{"compound": "LiCl", "system": "(110) film, about 7 Å thick, with Ag for the outermost Li", "method": "r2SCAN", "E_vac − E_CBM [eV]": 3.7}
{"compound": "CdSb2", "space_group": "Pna21", "system": "(100) surface plane, t_film = 22.7 Å", "method": "r2SCAN", "E_vac − E_CBM [eV]": 3.6}